First-principles data

Q: What does r2SCAN+rVV10 give for the (110) facet of La2Sb3Te in P-4m2?
A: The surface energy is 0.4 J m⁻².